Simulation summary

## Si(100)-(2×1), with one F on each dimer atom, Zr atom (in C8H24N4Zr; bonded to 4 N, and to 2 F of the surface) of reacted Zr(NMe2)4 (split into C4H12F2N2Zr (with F2 from the slab, with no bond to the surface) and 2 × C2H6N (on Si)), coverage 0.85 per nm²
PBEsol ΔSCF on r²SCAN+rVV10 geometries results
remark: its lab check passed, but had no case like this; its calibration, in a metal, may not carry over; other products may be lower; less sure for a transition metal in a compound
Zr 3d5/2 BE (vs. E_vac of the adsorbate-free surface, one-point calibration to experiment): 186.37 eV